Q: What does DFT (PBEsol) give for B2 RuAl [Pm-3m] (+3% shear strain between [110] and [001])?
A: The density of states within about 0.2 eV of the Fermi energy is 0.777 states/eV per atom, the ⟨vF⟩ is 5.647 10⁵ m/s, the direction-averaged ωp is 7.876 eV, the ρ × λ (directional average) is 5.530 10⁻¹⁶ Ω m², the energy relative to the unstrained structure is 5.034 meV/atom and the shear stress component is 4.099 GPa.

Task: estimate the SCAN result for Cu3Au-type HfRh3.
Answer: density of states within about 0.2 eV of the Fermi energy 0.799 states/eV per atom and ⟨vF⟩ 4.678 10⁵ m/s

Q: What does DFT (PBEsol) give for D022 NbGa3 (in the NbAl3 lattice)?
A: The density of states within about 0.2 eV of the Fermi energy is 0.161 states/eV per atom, the ⟨vF⟩ is 3.395 10⁵ m/s, the direction-averaged ωp is 2.170 eV, the bare in-plane plasma frequency ωp,ab is 2.093 eV, the c-axis Drude plasma frequency is 2.316 eV and the ρ × λ (directional average) is 48.40 10⁻¹⁶ Ω m².

Task: estimate the DFT (r2SCAN) result for Ta2WN3 [P-6m2, no. 187].
Answer: density of states within about 0.2 eV of the Fermi energy 0.354 states/eV per atom